{"formula": "BiOF", "sg": "Pbcm", "xc": "HSE06 hybrid DFT", "calculated minimum vertical gap between the valence and conduction bands [eV]": 4.46, "measured": "BiOF (P4/nmm): band gap = 3.4 eV"}